formula & space group & functional & remark & formation energy [eV/atom] \\
\hline
Tl3CdBi & #11 & HSE & - & 0.03 \\
CaIrIn4 & #51 & GGA-PBEsol & - & -0.38 \\
Zr10Ga6C & #162 & DFT-LDA & doubtful: it includes the strain energy of another functional's geometry & -0.65 \\
HfZr2PtAuNiAl3 & #44 & DFT-LDA & doubtful: it includes the strain energy of another functional's geometry & -0.80 \\